* β-Ga2O3, defect pair of a Ca-on-Ga substitution and a Ge-on-Ga substitution (Ca(Ga)–Ge(Ga)): r2SCAN lowest calculated energy vs. the NN pair (charge 0, separation 4.47 Å) 0.18 eV
* monoclinic HfO2 [P21/c], La on Hf's site next to W on Hf's site: r2SCAN lowest calculated energy vs. the NN pair (charge +1, separation 4.54 Å) 0.45 eV
* monoclinic GaInO4Zn [P2/m], defect pair of a Sn-on-Ga substitution and Zn on the Ga site (Sn(Ga)–Zn(Ga)), atomically ordered alloy: r2SCAN lowest calculated energy vs. the NN pair (charge 0, separation 4.51 Å) 0.24 eV, lowest calculated energy vs. the NN pair (charge 0, separation 4.61 Å) 0.25 eV
* diamond cubic Si [Fd-3m], defect pair of a substitutional Bi atom and a substitutional Bi atom (Bi(Si)–Bi(Si)): r2SCAN lowest calculated energy vs. the NN pair (charge +2, separation 3.85 Å) -0.07 eV, lowest calculated energy vs. the NN pair (charge +2, separation 4.52 Å) -0.17 eV, lowest calculated energy vs. the NN pair (charge +2, separation 5.45 Å) -0.18 eV
* wurtzite OZn, defect pair of a Na-on-Zn substitution and a Zn vacancy defect (Na(Zn)–Vac(Zn)): r2SCAN lowest calculated energy vs. the NN pair (charge -3, separation 4.56 Å) -0.21 eV
* wurtzite GaN, defect pair of a Be-on-Ga substitution and a Mg-on-Ga substitution (Be(Ga)–Mg(Ga)): r2SCAN lowest calculated energy vs. the NN pair (charge -2, separation 4.5 Å) -0.14 eV
* bixbyite In2O3 [Ia-3], Mo on In's site next to Zn on In's site: r2SCAN lowest calculated energy vs. the NN pair (charge +2, separation 5.08 Å) 0.51 eV, lowest calculated energy vs. the NN pair (charge +2, separation 5.13 Å) 0.53 eV
* 4H-CSi, defect pair of a F-on-C substitution and a Ga-on-Si substitution (F(C)–Ga(Si)): r2SCAN lowest calculated energy vs. the NN pair (charge +2, separation 3.61 Å) 1.12 eV
* cubic AsGa, defect pair of a N-on-As substitution and a N-on-As substitution (N(As)–N(As)): r2SCAN lowest calculated energy vs. the NN pair (charge 0, separation 5.67 Å) -0.22 eV